Computed values

| compound | space group | method | remark | formation enthalpy [eV per atom] |
|---|---|---|---|---|
| Nb2MoRu | Fm-3m | RPA@r2SCAN | - | -0.27 |
| Ca6SeS5 | C2/m | r2SCAN+D3(BJ)-ATM | - | -2.52 |
| Mg6TeS5 | P31m | TPSS | doubtful: it includes the strain energy of another functional's geometry | -1.40 |
| Ga4Al3N4As3 | R3m | r2SCAN+rVV10+SOC | doubtful: it includes the strain energy of another functional's geometry | -0.38 |
| InGa5Sb6 | Pmm2 | DFT (PBEsol) | - | -0.10 |
| Na2Pt2P2S7O | Cm | DFT (PBEsol) | - | -0.70 |
| BiN2F5 | Immm | rVV10 | - | -1.39 |
| ReNi2 | Cmcm | r2SCAN+rVV10 | - | -0.02 |
| TiWSSe3 | P3m1 | BEEF-vdW | - | -0.80 |
| Pb4Cd2SeTe5 | P3m1 | DFT (LDA) | doubtful: it includes the strain energy of another functional's geometry | -0.33 |
| CuNCO | Cmcm | r2SCAN+D3(BJ) | - | 0.34 |
| CaPdAg | Imma | optPBE-vdW | doubtful: it includes the strain energy of another functional's geometry | -0.54 |